Computed values

## the reactant complex of the gas-phase protolysis Ru(Me-amd)2(CO)2 + (CH3)3CNH2 → Ru((CH3)3CNH)(Me-amd)(CO)2 + HMe-amd, singlet; HMe-amd: N,N'-dimethylacetamidine, Me-amd: N,N'-dimethylacetamidinate
ωB97X-D3(BJ) results
distance between the H and N atoms that become bonded in the reaction: 1.79 Å
MBO of the H–N bond that forms in the reaction: 0.10